Formula & Symmetry & Theory & Result \\
\hline
monoclinic AlAmTaO5 & #15 & r2SCAN meta-GGA & conduction-band effective mass at 10° from the c axis 0.52 m0; electron mass parallel to the b-axis 3.1 m0; mn* at 10° to the bc-plane normal 3.2 m0 \\
monoclinic Dy2GeO5 & #15 & r2SCAN meta-GGA & mn* at 16° to the bc-plane normal 0.42 m0; electron mass parallel to the b-axis 0.46 m0; conduction-band effective mass at 16° from the c axis 0.49 m0 \\
CsAgBe2F6 & C2/c & r2SCAN meta-GGA & electron effective mass perpendicular to the ab plane 0.68 m0; electron mass parallel to the b-axis 0.84 m0; electron effective mass along [100] 0.98 m0 \\
tetragonal Na4OBr2 & #139 & r2SCAN meta-GGA & conduction-band effective mass parallel to the ab plane 0.34 m0; electron mass parallel to the c-axis 0.35 m0 \\
MnTe & Pnma & r²SCAN+rVV10 & electron effective mass along [100] 2.4 m0; electron mass parallel to the b-axis 2.4 m0; electron mass parallel to the c-axis 3.0 m0 \\
trigonal Rb3LaAs2O6 & #164 & r2SCAN meta-GGA & conduction-band effective mass parallel to the ab plane 2.1 m0; electron mass parallel to the c-axis 3.2 m0 \\
monoclinic C2H5AgN2O5 & #14 & r²SCAN+rVV10 & mn* at 4° to the bc-plane normal 1.8 m0; electron mass parallel to the b-axis 2.0 m0; conduction-band effective mass at 4° from the c axis 4.6 m0 \\
monoclinic C5H4OS3 & #14 & r²SCAN+rVV10 & electron mass parallel to the b-axis 4.4 m0; effective mass mn* for electrons 4° away from the a axis 5.8 m0; electron m* at 4° relative to the a–b plane normal 23 m0 \\
trigonal CaCo2F6 & #162 & r²SCAN+U & electron mass parallel to the c-axis 41 m0 \\
orthorhombic Cs2CuAs & #63 & r²SCAN+rVV10 & electron mass parallel to the b-axis 0.31 m0; electron effective mass along [100] 0.51 m0; electron mass parallel to the c-axis 0.52 m0 \\
hexagonal Sr3(BO3)As & #194 & r2SCAN meta-GGA & conduction-band effective mass parallel to the ab plane 0.26 m0; electron mass parallel to the c-axis 0.38 m0 \\
tetragonal CdGaAlS4 & #82 & r2SCAN meta-GGA & conduction-band effective mass parallel to the ab plane 0.26 m0; electron mass parallel to the c-axis 0.32 m0 \\
tetragonal CuRuTaO6 & #102 & r2SCAN meta-GGA & conduction-band effective mass parallel to the ab plane 2.5 m0; electron mass parallel to the c-axis 3.7 m0 \\
orthorhombic KCaZnF6 & #74 & r2SCAN meta-GGA & electron mass parallel to the c-axis 3.0 m0; electron effective mass along [100] 27 m0 \\
C8H40N4O16P4 & P21/c & r²SCAN+rVV10 & mn* at 22° to the bc-plane normal 0.66 m0; electron mass parallel to the b-axis 1.1 m0; electron effective mass at 13° from [10−1] 1.6 m0 \\
orthorhombic SrEuHf2O6 & #65 & r2SCAN meta-GGA & electron mass parallel to the c-axis 0.37 m0; electron mass parallel to the b-axis 0.39 m0; electron effective mass along [100] 1.3 m0 \\
monoclinic C8H12Br2O4 & #14 & r²SCAN+rVV10 & effective mass mn* for electrons 15° away from the a axis 3.5 m0; electron m* at 15° relative to the a–b plane normal 10 m0; electron mass parallel to the b-axis 18 m0 \\
rhombohedral Na2Mn3Br6Cl2 & #166 & r²SCAN+U+rVV10 & conduction-band effective mass parallel to the ab plane 1.9 m0 \\
C7H14INaO6 & C2221 & r²SCAN+rVV10 & electron mass parallel to the b-axis 0.78 m0; electron effective mass along [100] 1.0 m0; electron mass parallel to the c-axis 23 m0 \\
trigonal Cs3Na(CO3)2 & #164 & r2SCAN meta-GGA & conduction-band effective mass parallel to the ab plane 0.68 m0; electron mass parallel to the c-axis 0.40 m0 \\
monoclinic K2VW3O12 & #12 & r²SCAN+U & effective mass mn* for electrons 6° away from the a axis 1.2 m0; electron mass parallel to the b-axis 2.0 m0; electron m* at 6° relative to the a–b plane normal 2.7 m0 \\
rhombohedral NaLiCd2Cl6 & #146 & r2SCAN meta-GGA & conduction-band effective mass parallel to the ab plane 0.48 m0; electron mass parallel to the c-axis 0.42 m0 \\
monoclinic C2H8INS & #14 & r²SCAN+rVV10 & mn* at 21° to the bc-plane normal 0.42 m0; electron mass parallel to the b-axis 1.7 m0; electron effective mass at 14° from [10−1] 2.1 m0 \\
monoclinic MgGe2O5 & #15 & r2SCAN meta-GGA & effective mass mn* for electrons 10° away from the a axis 0.34 m0; me* perpendicular to that axis 0.33 m0 \\